First-principles data

compound, space group, case, method, remark, result, experimental value
Sr₂CoTeO₆, #14, -, Boltzmann equation in r2SCAN+U, without scattering by spins, "r2SCAN+U Boltzmann-transport phonon thermal conductivity anisotropy factor (highest/lowest direction) at T = 300 K 1.15; κ_lat along the lowest-conductivity axis (T = 300 K, BTE, r²SCAN+U) 2.45 W m⁻¹ K⁻¹; mean phonon thermal conductivity κph at 300 K calculated using r2SCAN with a Hubbard U correction 2.60 W m⁻¹ K⁻¹", -
CuHg₂Te₃, #44, -, r2SCAN+rVV10, -, magnetization M 0.00 μB/atom, -
Cu₂CdSiTe₂S₂, #5, -, HSE06, -, "κph(300 K) along a from HSE06 Boltzmann transport calculations 3.18 W m⁻¹ K⁻¹; b-axis lattice thermal conductivity at 300 K (HSE06, phonon BTE) 3.63 W m⁻¹ K⁻¹; c-axis lattice thermal conductivity at 300 K from the Boltzmann transport equation with HSE06 3.64 W m⁻¹ K⁻¹; Λ at κ_cum/κL = 0.5 (HSE06 phonon BTE, 300 K) 123.1 nm; directionally averaged lattice thermal conductivity κL of the isotopically pure crystal at 300 K from the HSE06 phonon BTE 3.49 W m⁻¹ K⁻¹; relative weight of the four-phonon channel in the scattering of phonons that carry heat, from HSE06-based Boltzmann transport at 300 K 13.7 %", -
α-CF4, C2/c, -, rev-vdW-DF2, -, ΔEf -1.90 eV per atom, -
W₂AlSi₃, #99, -, r2SCAN, -, volume 13.8 A^3/atom, -
Ba₃Ir₂O₉, #167, -, r2SCAN, -, compression modulus 79 GPa, -
aluminum orthoniobate (AlNbO₄), #13, (010) face, r2SCAN, -, specific surface energy 1.11 J m-2, -
DyMoO₄Br, #2, -, r2SCAN, -, compression modulus 39 GPa, -
monoclinic monocalcium gallate, -, -, r2SCAN, -, "MFP below which phonons contribute 50% of κ_lat at 300 K (r²SCAN, BTE) 29.9 nm; Γ_4ph/Γ_total of heat-carrying phonons at 300 K (r2SCAN, BTE) 14.9 %", -
GdCo₂B₂, #139, -, r2SCAN+DMFT at 600 K with a fixed double counting, with mostly assumed scattering, κe(600 K) from paramagnetic DMFT 35.5 W m⁻¹ K⁻¹, -
Ba₇Bi₃O₂, #139, (103) face, r2SCAN, -, specific surface energy 0.44 J m-2, -
MnRu₃, #194, (202̄1) face, r2SCAN, -, work function φ 4.73 eV, -
CaAl2O4, Fd-3m, -, r2SCAN, -, crystal density 3.49 g/cm^3; signed distance to the hull of all other phases (positive above) 148 meV per atom; cohesive energy of the solid 6.13 eV per atom, CaAl2O4 (P21/c): density = 2.98 g/cm³
LiMgAlMo₃O₁₂, #2, -, r2SCAN, -, "lattice thermal conductivity κa at 300 K from r2SCAN BTE calculations 1.81 W m⁻¹ K⁻¹; r2SCAN lattice thermal conductivity κL in the b direction at 300 K from the phonon Boltzmann equation 1.73 W m⁻¹ K⁻¹; lattice thermal conductivity along [001] at 300 K obtained by solving the BTE with r2SCAN force constants 1.51 W m⁻¹ K⁻¹; MFP below which phonons contribute 50% of κ_lat at 300 K (r²SCAN, BTE) 17.3 nm; lattice contribution to the thermal conductivity at 300 K (directional average, single isotope per element, r2SCAN + BTE) 1.68 W m⁻¹ K⁻¹; Γ_4ph/Γ_total of heat-carrying phonons at 300 K (r2SCAN, BTE) 27.6 %", -
Sr3Ag4Ga4, Immm, -, r2SCAN, -, volume 23.5 A^3/atom, -
Bi₂GeTe₄, #166, -, "Meep, on r2SCAN+rVV10 with the gap of HSE06", -, flat-lens zone efficiency η under 633 nm illumination 12.5 %, -